| Crystal | Symmetry | Case | Method | Remark | Result |
|---|---|---|---|---|---|
| initially clean Cu(111) with 9.1 Br atoms added per nm² | - | recoil ejection of Br from the surface, single trajectory, topmost Br bonded to 1 surface Cu atom and given 2.922 eV of kinetic energy along the outward normal, 0.66 nm² supercell, T = 0 K | r2SCAN molecular dynamics | - | outward z-displacement of Br at time 22.33 fs 0.57 Å; outward z-displacement of Br at time 42.46 fs 1.01 Å; outward z-displacement of Br at time 71.3 fs 1.53 Å; outward z-displacement of Br at time 106.13 fs 2.04 Å; outward z-displacement of Br at time 147.98 fs 2.53 Å |
| Si(111):H (1 H per top Si) | - | etch step (*Si)3Si• + F2(g) → (*Si)3SiF + F(g) (the dangling bond taking F from F2), A_cell = 1.15 nm² | r2SCAN+rVV10 | its k-points omit Γ, so the gap may be too wide | highest occupied level of the slab relative to the vacuum level before reaction -5.06 eV; lowest unoccupied level of the slab relative to the vacuum level before reaction -3.96 eV |
| amorphous InGaZnO4 with a surface OH density of 6.9 nm⁻² | - | band of the bend of OH bonded to two Zn (the 2nd highest in wavenumber of 3 such; one mode per cell), 1.2 nm² per periodic cell | r2SCAN+rVV10 | not checked against measurements; one small patch, and a learned potential made the glass | infrared band strength per cell for out-of-plane polarisation 0.8 km/mol |
| dissociative ionization of gas-phase GaFBr by electron impact to give GaF⁺ + Br + 2e⁻ | - | - | r2SCAN-D4//ωB97X-D3(BJ) | not checked against measurements | thermochemical onset at 0 K 12.07 eV |
| ZrN | Fm-3m | interstitial Li | DFT (r2SCAN) | not checked against measurements | heat of solution of Li from bulk lithium 4.10 eV |
| surface step HCOOH* + F* → HCOO* + HF* on an Mo(110) slab carrying 7.1 preadsorbed F atoms per nm² | - | slab cell with a surface area of 1.12 nm² | rev-vdW-DF2 | the layer rearranges into a higher form than its reference, and a lower one may exist | transition-state O–H bond length for the bond being broken 1.08 Å; length of the forming H-F bond in the transition state 1.35 Å; rigid-slab imaginary frequency at the first-order saddle point, given as a positive number 182 1/cm; Bader charge on the adsorbate in the transition state (net) -1.41 e; ZPE difference between transition state and initial state -0.08 eV |
| a-InGaZnO (In:Ga:Zn = 1:4:1) | - | O atom (bonded to 1 In and 2 Ga; to 1 In and 3 Ga without the defect; 2.73 Å from the defect) at an O vacancy holding one H (charge +1; as H on metal; the missing O was bonded to 3 Ga; nearest metals Ga at 1.8 Å, Ga at 2.3 Å, Ga at 2.8 Å, Ga at 3.0 Å and Ga at 3.1 Å) | DFT (r2SCAN) | not checked against measurements; a learned potential made the glass; without the cell's charged background, about 0.2 eV higher per unit of positive charge; with the core hole its sign may differ | initial-state O 1s core-level binding energy shift relative to the O average in the defect-free film 0.38 eV; O 1s binding energy shift without final-state effects, relative to the same atom in the absence of the defect -0.12 eV |
| baddeleyite-type hafnium oxide | - | N–N complex (N(O)–N(O)), charge +1, spin 1/2, on the O site with 3 Hf at a mean 2.08 Å and the O site with 3 Hf at a mean 2.08 Å, about C1 symmetry, nucleus: Hf with 6 O at 2.06 to 2.27 Å and 1 N at 2.20 Å, 3.01 Å from the atom with the most spin | PBEsol on HSE06 geometries | - | Voronoi atomic spin population ρ 0.034 electrons |